formula	space group	case	theory	remark	result
BaCaSr4In2O2	I4/mmm	-	DFT (r2SCAN)	doubtful: the cell and its end members may not have kept one structure	alloy formation enthalpy from the P4/mmm parent compounds BaSr₂InO and CaSr₂InO 12.83 meV/atom
AlGa₃N₂PAs	Cm	-	DFT (r2SCAN)	-	density 4.876 g/cm³; mean distance to the closest neighbouring atom 2.087 Å; a-axis lattice constant 7.132 Å; b lattice parameter 7.086 Å; lattice parameter c 6.128 Å; lattice parameter β (conventional cell) 125.5 °
K2SnHfTeSe3	Pm	-	DFT (r2SCAN)	-	directionally averaged hole effective mass (harmonic mean) 0.318 m₀; largest normal-mode wavenumber at the simulation cell's Brillouin-zone center 184.1 cm^-1; alloy formation enthalpy from the P2/m parent compounds K₂SnHfSe₄ and K₂SnHfTe₄ 10.01 meV/atom
Sc₅Co₄Ni	P4/mmm	uniaxial [100] strain of +1.6%	DFT (r2SCAN)	-	density 5.509 g/cm³; mean distance to the closest neighbouring atom 2.714 Å; shortest Co nearest-neighbour distance 2.694 Å; d_max from Co to its first coordination shell 2.757 Å; mean transverse strain ε_trans -0.346 %
ScO	P6₃/mmc	-	optB86b-vdW	doubtful	avg. Fermi velocity v_F 3.564 10⁵ m/s
rutile SnO₂	P4₂/mnm	uniaxially strained by -4.5% along [110], zero transverse strain	DFT (r2SCAN)	-	mean distance to the closest neighbouring atom 2.011 Å; shortest Sn nearest-neighbour distance 1.975 Å; d_max from Sn to its first coordination shell 2.074 Å
NaLi₃HfS₄	P-43m	-	DFT (r2SCAN)	-	directionally averaged hole effective mass (harmonic mean) 1.975 m₀; largest normal-mode wavenumber at the simulation cell's Brillouin-zone center 441.4 cm^-1
ordered In₀.₄Ga₀.₆P₀.₈Sb₀.₂	R3m	under biaxial strain of +0.8% in the (0001) plane	SOGGA	-	elastic strain energy 1.270 meV/atom; direction-averaged in-plane stress σ_ip (positive for tension) 1.155 GPa
ordered Na₀.₅Li₀.₅BeSb	P-3m1	uniaxial [11-20] strain of +1.2%	AM05	-	elastic strain energy 0.787 meV/atom; longitudinal stress in uniaxial tension (+) or compression (−) 1.165 GPa
Zn₃S₂Se	P-4m2	-	DFT-PBEsol	-	E_f -0.77 eV atom⁻¹
Zr₂Ru₃Sn	P-3m1	-	PET-OMat-S (machine-learned potential)	-	elastic stiffness c44 96.15 GPa; Voigt-Reuss-Hill Poisson ratio ν_VRH 0.284; longitudinal acoustic velocity (polycrystalline average) 5.560 km s⁻¹; polycrystalline shear wave velocity 3.052 km s⁻¹; Debye temperature from elastic constants 392.9 K
Ca4MgCdPd4	C2/m	-	PET-OMAD-S (machine-learned potential)	-	atomic volume 22.0 A^3/atom